Simulation summary

We ran ωB97M-V/SMD//B3LYP-D4 with no outer waters on [TiO(C<sub>4</sub>H<sub>6</sub>O<sub>5</sub>)(H<sub>2</sub>O)<sub>4</sub>]²⁺ dissolved in water (distorted octahedral, singlet, ligand bound by 1 carboxyl O, protonated at alcohol O and carboxyl O ×2; ligand, in any protonation state: L-malate) and found that its Ti IAO atomic charge is 1.45 e, its intrinsic atomic orbital charge on the L-malate ligand is 0.28 e, its IAO charge per coordinated H2O (avg.) is 0.20 e, its IAO charge on the oxo ligand is -0.54 e and its net atomic charge of the most positive H from IAO population analysis is 0.456 e.

When [TiO(C<sub>9</sub>H<sub>6</sub>NO)(OH)<sub>3</sub>]2− in water (distorted octahedral, singlet, ligand bound by 1 phenolic O and 1 ring N; ligand, in any protonation state: 8-hydroxyquinolinate) is calculated with ωB97M-V/SMD//B3LYP-D4 with no outer waters, the Ti IAO atomic charge is 1.33 e, the intrinsic atomic orbital charge on the 8-hydroxyquinolinate ligand is -0.65 e, the mean IAO charge of the hydroxo ligands is -0.60 e, the IAO charge on the oxo ligand is -0.87 e and the net atomic charge of the most positive H from IAO population analysis is 0.369 e.